Computed values

Mn₂LaGe₂ (space group I4/mmm) by r2SCAN => volume 19.7 Å³ per atom
Sn₄RhBa (space group Cmcm) by r2SCAN => volume 26.1 Å³ per atom